DFT results

Compound & Symmetry & Functional & Result \\
\hline
calcium dichromate & P2_1 & r²SCAN shifted to the HSE06 gap & refractive index at 26° from [001] at a wavelength of 589 nm 1.98; refractive index along the b axis at 589 nm 2.00; n(589 nm) at 11° from the a axis 2.02 \\
NaLiNpBr6 & P-31c & r²SCAN+rVV10 shifted to the HSE06 gap & index of refraction at 589 nm for light polarized perpendicular to the c-axis 1.93; n (E ∥ c, λ = 589 nm) 1.91 \\